Simulation summary

With PBEsol, we obtain for diffusion of the interstitial B along the Σ5 (210)[001] symmetric tilt grain boundary in CsCl-type RuAl (remark: not checked against measurements) an E_seg relative to the same defect in bulk RuAl (negative = bound) of -1.34 eV.